Simulation summary

We ran PET-OMat-S+D3(BJ) (machine-learned potential) on Al3PAs2 (space group P3m1) ((10-10) in-plane biaxial strain of +1%) and found that its energy relative to the unstrained cell is 2.062 meV/atom and its mean in-plane stress, positive in tension is 1.496 GPa. When rocksalt strontium selenide is calculated with PBEsol, the electron effective mass is 0.37 m_e.